TlAt(001) surface [Fm-3m], slab thickness = 14.0 Å by HSE → electron affinity 2.9 eV
CdZn4S2Se3 [R3m], (11-20) surface, 6.0 Å film by HISS → electron affinity 3.4 eV
NaN3(11-20) surface [R-3m], slab thickness = 10.9 Å by GGA-PBEsol → electron affinity 1.4 eV
K2NaScF6, (100) thin film, ca. 12 Å thick, outermost fluorine exchanged for bromine by N12 → electron affinity 3.5 eV
Zn4S3Te [R3m], (11-20) surface, 9.8 Å film by HSE12s+SOC → electron affinity 3.3 eV
MnZnF4 [P21/c], (010) surface, 9.6 Å film by HSE (remark: not the ground state) → electron affinity 3.8 eV
Bi2S2Se, point defect Bi_S× in a sheet, simulation box of 35 atoms by HSE (remark: doubtful) → electron affinity 6.2 eV
Al2Te3(010) surface [Cc], slab thickness = 6.3 Å by MGGAC → electron affinity 4.1 eV
Pb3Zn2S5 [C2/m], (010) surface, 6.1 Å film by r²SCAN → electron affinity 4.2 eV
Al2MoO6(001) surface [P42/mnm], slab thickness = 4.3 Å by r²SCAN → electron affinity 4.1 eV
ordered In0.5Al0.5P0.5Sb0.5(11-20) surface [P3m1], slab thickness = 6.3 Å by HSE → electron affinity 4.2 eV
NiMoO4(110) surface [Cmcm], slab thickness = 14.1 Å by GGA-PBEsol → electron affinity 4.5 eV
CdSnZn2Te4(100) surface [I-4], slab thickness = 16.3 Å by r2SCAN+rVV10 → electron affinity 4.3 eV
MgCd2S3 [Cmc21], (100) surface, 12.2 Å film by HSE → electron affinity 3.7 eV
RbScTe2 [R-3m], (11-20) surface, 8.5 Å film by HSE → electron affinity 2.6 eV
AcGaF6(11-20) surface [R-3m], slab thickness = 3.6 Å by r2SCAN+D4 → electron affinity 2.4 eV
Ga3P2As(010) surface [Cc], slab thickness = 11.7 Å by GGA-PBEsol → electron affinity 4.2 eV
ordered Cd0.75Hg0.25Se(110) surface [Pmn21], slab thickness = 11.3 Å by r²SCAN → electron affinity 4.4 eV
Ga4NP3 [P3m1], (11-20) surface, 5.5 Å film by r²SCAN → electron affinity 4.3 eV
Sb2SeTe2 [P2/m], sheet, 3 layers by HSE12 → electron affinity 4.4 eV
CdHg2S3(100) surface [Cmc21], slab thickness = 6.2 Å by HSE → electron affinity 3.9 eV
RbGaSbH(11-20) surface [P3m1], slab thickness = 10.9 Å by HISS → electron affinity 2.3 eV
AuI [C2/m], ultrathin sheet, 2-layer by rVV10 → electron affinity 3.5 eV
Ba2ZnSn(010) surface [P21/m], slab thickness = 14.4 Å by HSE → electron affinity 2.5 eV